1. (10-10) Al4YMg surface (space group P-3m1, No. 164), slab thickness = 4.8 Å: GAM (remark: doubtful: it includes the strain energy of another functional's geometry) surface energy 1.50 J/m2